Simulation summary

| formula | space group | case | functional | remark | substitution energy [eV] |
|---|---|---|---|---|---|
| BeHg3S4 | I-42m, no. 121 | bismuth atom occupying a mercury lattice site (Bi_Hg) (site 1 of 2), 1 in every 24 substituted | HSE06 hybrid DFT | doubtful: it includes the strain energy of another functional's geometry | 1.5 |
| CrF6K2Li | Fm-3m, no. 225 | platinum atom occupying a chromium lattice site (Pt_Cr), 1 in every 4 substituted | OFR2 | doubtful: it includes the strain energy of another functional's geometry | 7.0 |
| Nb6O | C2/m, no. 12 | fluorine atom occupying an oxygen lattice site (F_O), 1 in every 4 substituted | SevenNet-0 (machine-learned potential) | - | 1.1 |
| CaNiN (calcium nickel nitride) | P42/mmc, no. 131 | copper atom occupying a nickel lattice site (Cu_Ni), 1 in every 8 substituted | HSE06 hybrid DFT | doubtful: it includes the strain energy of another functional's geometry | -2.6 |
| Al2AuZr2 | C2/m, no. 12 | gallium atom occupying a gold lattice site (Ga_Au), 1 in every 6 substituted | DFT (PBEsol) | - | 0.2 |
| chalcopyrite silver aluminium telluride | - | tungsten atom occupying a silver lattice site (W_Ag), 1 in every 8 substituted | DFT (PBEsol) | doubtful: a missing or small moment may come from starting with too little spin, or none | 4.9 |
| AsHgInSe | R3m, no. 160 | cadmium atom occupying an indium lattice site (Cd_In), 1 in every 7 substituted | r2SCAN+D3(BJ) | - | 1.1 |
| InGaZnO4 (indium gallium zinc oxide) | R3m, no. 160 | arsenic atom occupying a gallium lattice site (As_Ga), 1 in every 4 substituted | vdW-DF-C09 | doubtful: it includes the strain energy of another functional's geometry | 3.5 |
| IrMg4Zn | I4/m, no. 87 | gold atom occupying an iridium lattice site (Au_Ir), 1 in every 10 substituted | DFT (PBEsol) | doubtful | -0.2 |
| PtPdSi | Pm | As substituting for Si (site 3 of 3), 1 in 12 | DFT (PBEsol) | - | 1.6 |
| Ir3Ni4 | I4/mmm, no. 139 | ruthenium atom occupying an iridium lattice site (Ru_Ir) (next to 8 Ir and 4 Ni), 1 in every 15 substituted | r2SCAN meta-GGA | - | 0.0 |
| Pd6Sb2Si | P31m, no. 157 | bismuth atom occupying an antimony lattice site (Bi_Sb), 1 in every 12 substituted | rMS-RPBEl | doubtful: it includes the strain energy of another functional's geometry | 0.7 |